LuBiO2 in R-3m
functional: DFT-r2SCAN
cell volume per atom: 17.6 Å³/atom

trigonal ordered Cd$_{0.875}$Zn$_{0.125}$Te in P3m1
functional: PET-MAD-S 1.6 (machine-learned potential)
arithmetic mean of the Voigt and Reuss shear moduli: 12.37 GPa
E$_{Hill}$: 33.52 GPa
stiffness matrix element C11: 54.81 GPa
stiffness matrix element C12: 31.00 GPa
stiffness matrix element C13: 26.76 GPa
stiffness matrix element C33: 68.49 GPa